With HSE06, we obtain for the (1 0 0) surface plane of AlGaNAs (space group No. 31) (3.5 Å film) (remark: doubtful: it includes the strain energy of another functional's geometry) a specific surface energy of 0.55 J m-2. Calculations on a neutral missing Pd atom in In2Pd (space group No. 140) (24-atom cell) with PBEsol yield a density of states within about 0.4 eV of the Fermi energy of 0.435 states/eV per atom. With PET-MAD-S 1.6 (machine-learned potential), we obtain for the (11-20) surface plane of AlAuSr2 (space group No. 160) (6.7 Å film) a specific surface energy of 0.69 J m-2. With PBEsol, we obtain for Pt substituting for Ir in MoIr3 (space group P63/mmc) (1 in 18) a density of states within about 0.4 eV of the Fermi energy of 0.658 states/eV per atom.